Simulation summary

Compound	Symmetry	Method	Mean on-site interatomic force constant (IFC) for In [N/m]	Mean on-site interatomic force constant (IFC) for Te [N/m]
In2Te3	I41md	r2SCAN+rVV10	117	93